Simulation summary

CrTi4Ge3 in I4/mcm | PBEsol | calculated band gap: 0.00 eV
Zn2Cu2Mg3P4 in P-3m1, neutral Zn vacancy (V_Zn), 33 atoms/cell | r2SCAN+D3(BJ)-ATM | density of states within about 0.4 eV of the Fermi level: 0.195 states/eV per atom